PBEsol predicts that Zr2RuSi2 in Immm has a bulk modulus K of 180 GPa.
HSE06 predicts that Zr4S7Te in R3m has a bulk modulus K of 42 GPa.
HSE06 predicts that Co2AlGe2 in P-3m1 has a bulk modulus K of 157 GPa.
PET-OMat-S (machine-learned potential) predicts that Pt8Ag in I4/mmm has a bulk modulus K of 224 GPa.
PBEsol predicts that CaZr2Pt2 in I4/mmm has a bulk modulus K of 116 GPa.
PBEsol predicts that AgZn2AlS2O2 in Fmm2 has a bulk modulus K of 93 GPa.
PET-OMAD-S (machine-learned potential) gives PdSnTe2 in R-3m a bulk modulus K of 67 GPa.
SevenNet-l3i5 (machine-learned potential) predicts that Al7P4Sb2As in P1 has a bulk modulus K of 64 GPa.
LDA predicts that BiSb3Te4I4 in P3m1 has a bulk modulus K of 27 GPa.
PBEsol predicts that SrYNO in P4/mmm has a bulk modulus K of 129 GPa.
MACE-MPA-0 (machine-learned potential) gives Ti4NbC4 in I4/m a bulk modulus K of 239 GPa.
PET-OMAD-S (machine-learned potential) gives Ba3SrAg4S6 in Cm a bulk modulus K of 52 GPa.
PET-MAD-S 1.6 (machine-learned potential) predicts that PtAuAgZn in P4mm has a bulk modulus K of 125 GPa.
PBEsol gives HfGeO4 in P21212 a bulk modulus K of 207 GPa. In experiments on HfGeO4 (I41/a), the bulk modulus is 242 GPa.
PBEsol predicts that iridarsenite (IrAs2) has a bulk modulus K of 171 GPa.
PBEsol predicts that LiTiPtTl in F-43m has a bulk modulus K of 132 GPa.
optB88-vdW gives AgIn3Sb2Te2 in P-4m2 a bulk modulus K of 36 GPa.
PBEsol predicts that Zr2InAl in I-4m2 has a bulk modulus K of 104 GPa.
PET-OMat-S (machine-learned potential) gives Bi2Sc2AlN5 in R3m a bulk modulus K of 147 GPa.
r²SCAN predicts that TiGeO4 in I-4m2 has a bulk modulus K of 204 GPa.
SevenNet-0 (machine-learned potential) gives Y2Sc6C in Fm-3m a bulk modulus K of 54 GPa.
PBEsol gives AuSn in R-3m a bulk modulus K of 71 GPa.
PBEsol gives RhAsS in P213 a bulk modulus K of 166 GPa.
MACE-MPA-0 (machine-learned potential) predicts that Cu3BS4 in I-42m has a bulk modulus K of 92 GPa.